r²SCAN+rVV10 predicts that Ag₂CsClF₂ [P2₁/m] has a mean Bader basin volume (Cs) of 35.4 Å³, a mean Bader basin volume (Ag) of 19.5 Å³, a mean Bader basin volume (Cl) of 28.8 Å³ and a mean Bader basin volume (F) of 16.2 Å³.

r²SCAN gives InPt₄Zr [Cmcm] a mean Bader basin volume (Zr) of 12.0 Å³, a mean Bader basin volume (Pt) of 19.3 Å³ and a mean Bader basin volume (In) of 17.2 Å³.

r²SCAN predicts that Zr4IrC2 [Cmcm] has a mean Bader basin volume (Zr) of 13.8 Å³, a mean Bader basin volume (Ir) of 28.4 Å³ and a mean Bader basin volume (C) of 15.4 Å³.

r²SCAN+U predicts that SrUCl6 [R-3] has a mean Bader basin volume (Sr) of 19.4 Å³, a mean Bader basin volume (U) of 19.1 Å³ and a mean Bader basin volume (Cl) of 35.3 Å³.